Simulation summary

- Y2AgAu [Fm-3m]: r2SCAN meta-GGA cell volume per atom 23 Å³/atom
- La2Ni5Os2B6 [C2/m]: DFT (PBE) cell volume per atom 13 Å³/atom
- ZrFeCo [Imma]: r2SCAN meta-GGA cell volume per atom 14 Å³/atom
- MgZrNi2Bi2 [P-4m2]: r2SCAN meta-GGA cell volume per atom 20 Å³/atom